Compound & Space group & Case & Theory & Remark & Surface energy [J/m2] \\
\hline
TlAgHgSe$_3$ (20$\bar{1}$) surface & Cm & - & DFT-r2SCAN & - & 0.25 \\
β-BiNbO$_4$ (10$\bar{2}$) surface & - & - & DFT-r2SCAN & - & 0.69 \\
CrB-type VB (130) surface & - & - & DFT-r2SCAN & - & 4.06 \\
Ba17PbCr12S36 & C2 & (201) surface & DFT-r2SCAN & may be polar & 0.67 \\
CaAu & Cmcm & (111) surface & r2SCAN+rVV10 & - & 0.82 \\
V$_4$Ga$_2$N (116) surface & I4$_1$/amd & - & r2SCAN+rVV10 & - & 2.26 \\
Zr$_3$As (210) surface & P4$_2$/n & - & r2SCAN+rVV10 & - & 2.01 \\
Sr$_4$IrO$_6$ (13$\bar{4}$1) surface & R$\bar{3}$c & - & DFT-r2SCAN & may be polar & 1.13 \\